| Crystal | Space group | System | Functional | Remark | Result |
|---|---|---|---|---|---|
| rutile (TiO₂) | - | Se substituting for O | DD-RSH-CAM | a further charge may be stable | highest stable charge 6 e; lowest stable charge 0.00 e |
| zinc-blende GeSi | F-43m | interstitial F | HSE | a lower state may be missing; this method missed its lab check | highest stable charge 1 e; lowest stable charge -1 e |
| monoclinic HfO₂ | P2₁/c | Mo substituting for Hf | HSE | - | highest stable charge 2 e; lowest stable charge -1 e |
| Al₇BN₈ | Cm | interstitial As, ordered alloy | DD-RSH-CAM | a lower state may be missing; a further charge may be stable; this method missed its lab check | highest stable charge 3 e |
| 4H-SiC | - | Pd substituting for Si, substitutional site 2b, coordination number 4 with C ligands, mean bond length at the site 1.89 Å | HSE | - | highest stable charge 2 e; lowest stable charge -2 e |
| Sb replacing one Ge atom in isolated 1L puckered GeSe | - | - | dielectric-dependent range-separated hybrid r2SCAN | - | highest stable charge 1 e; lowest stable charge -1 e |
| Ge-I | - | interstitial Li | HSE | a lower state may be missing; this method missed its lab check | highest stable charge 1 e; lowest stable charge 0.00 e |
| cubic In₂O₃ | - | interstitial Na | HSE | a lower state may be missing; this method missed its lab check | highest stable charge 1 e; lowest stable charge 0.00 e |
| GaAl₇N₈ | Cm | Y substituting for Al, chemically ordered alloy, 2a site, 4 N neighbors, mean bond length 1.90 Å | r2SCAN with HSE06 band edges | a further charge may be stable | highest stable charge 1 e; lowest stable charge 0.00 e |
| InAl₇N₈ | Cm | B substituting for In, ordered alloy | r2SCAN with HSE06 band edges | a charge may not be stable | highest stable charge 1 e; lowest stable charge 0.00 e |
| Cu2O | Pn-3m | Sb on Cu's site | HSE | a charge may not be stable | highest stable charge 2 e; lowest stable charge -2 e |
| zinc-blende BAs | - | interstitial Mg | HSE | a lower state may be missing; a further charge may be stable; this method missed its lab check | highest stable charge 2 e; lowest stable charge 0.00 e |
| B-Ta₂O₅ | - | Mo substituting for Ta | r2SCAN with HSE06 band edges | - | highest stable charge 1 e |
| alpha-quartz SiO2 | P3221 | Gd on Si's site | DD-RSH-CAM | the carriers may be the host's own; a charge may not be stable; this method missed its lab check | highest stable charge 3 e |
| 2H-WSe₂ | - | interstitial C | r2SCAN+rVV10 with HSE06 band edges | a lower state may be missing; a charge may not be stable | highest stable charge 1 e |
| ferroelectric LiTaO3 | R3c | Gd on Li's site | DD-RSH-CAM | a further charge may be stable | highest stable charge 2 e; lowest stable charge 0.00 e |